Calculated properties

According to MS-PBEl, hexagonal Zr<sub>2</sub>N<sub>2</sub>Te (space group P6<sub>3</sub>/mmc) (-2% isotropic strain within the (0001) plane) has a N(E) within ~0.2 eV of E<sub>F</sub> of 0.112 states/eV per atom, a total energy per atom referenced to zero strain of 12.72 meV/atom and an average in-plane stress (tensile positive) of -6.161 GPa.

At the r2SCAN level, ZrSnO4 (space group C2/c) (remark: without LO-TO splitting) shows a highest-frequency Γ mode without LO–TO splitting of 728 cm⁻¹.

At the HISS level, rhombohedral ordered Mg<sub>0.2</sub>Hg<sub>0.8</sub>S<sub>0.8</sub>Se<sub>0.2</sub> (space group R3m) (-1.6% isotropic strain within the (0001) plane) shows a V/N of 25.1 Å³ per atom.

According to LDA, LaPtZn (space group P-6m2) has a V/N of 21.1 Å³ per atom.

At the PET-OMat-S (machine-learned potential) level, Sc4LiCu (space group Cmmm) shows a V/N of 20.5 Å³ per atom.

According to HSE06, tetragonal MgScSe<sub>2</sub> (space group P4/mmm) has a N(E) within ~0.2 eV of E<sub>F</sub> of 0.331 states/eV per atom and a mean magnitude of the group velocity on the Fermi surface of 7.166 10⁵ m/s.

At the MACE-MPA-0 (machine-learned potential) level, tetragonal Y<sub>2</sub>CoPtB (space group P4/mmm) shows a shear modulus (VRH average) of 36.07 GPa, an E<sub>VRH</sub> of 96.82 GPa, an elastic tensor component C<sub>11</sub> of 189.6 GPa, an elastic tensor component C<sub>12</sub> of 52.67 GPa, an elastic tensor component C<sub>13</sub> of 46.92 GPa and an elastic tensor component C<sub>33</sub> of 254.7 GPa.

According to PBEsol, MnAgZnIn (space group P4mm) (-2.25% uniaxial strain along [110]) (remark: doubtful: it relaxed to a cell whose proportions differ from the given one's by over 8%) has a N(E) within ~0.2 eV of E<sub>F</sub> of 0.529 states/eV per atom, a mean magnitude of the group velocity on the Fermi surface of 3.933 10⁵ m/s, a spin polarization near the Fermi level of -8.14 %, a maximum spin magnetic moment on a single atom of 2.831 Bohr magnetons, a total energy per atom referenced to zero strain of 2.032 meV/atom and a uniaxial stress (+ tensile, − compressive) of -1.750 GPa.